Simulation summary

PBEsol on HSE06 geometries predicts that a silicon-site vacancy complexed with the hydrogen interstitial in alpha-quartz SiO2 [P3_221] (q = 0, S = 1/2, approximately C1 symmetry) has a sum of H atomic spin populations of 0.00 electrons, a sum of O atomic spin populations of 0.99 electrons and a sum of Si atomic spin populations of 0.01 electrons.

r2SCAN+rVV10 gives Ce-doped polar orthorhombic HfO2 (Pca2₁) with Ce on 6.25% of cation sites ((111) film, +2% biaxial strain, Hf30Ce2O64 SQS cell, homogeneous polarization switching with polar and spacer layers interchanged) (remark: not checked against measurements; another path to the same state is lower) a polarization switching barrier of 59.6 meV per formula unit.